Simulation summary

crystal & space group & theory & result & experimental value \\
\hline
Cs2AuBr & P4/mmm & r²SCAN+rVV10 & calculated E$_g$^dir 3.07 eV; calculated energy gap including spin-orbit interaction 2.56 eV & - \\
zinc(II) oxide (ZnO) & #160 & HSE06 hybrid DFT & calculated E$_g$^dir 2.49 eV; calculated energy gap including spin-orbit interaction 2.47 eV & ZnO (adamantine, P63mc): band gap 3.3 eV (300 K); ZnO (phase not stated): band gap 3.2 eV (probably optical gap) \\
Sr2BiPuO6 & C2/m & HSE06 hybrid DFT & calculated E$_g$^dir 2.38 eV & - \\
mercurous tungstate (Hg$_2$WO$_4$) & #15 & HSE06 hybrid DFT & calculated E$_g$^dir 2.95 eV; calculated energy gap including spin-orbit interaction 2.79 eV; calculated lowest direct bandgap including spin-orbit interaction 2.92 eV & - \\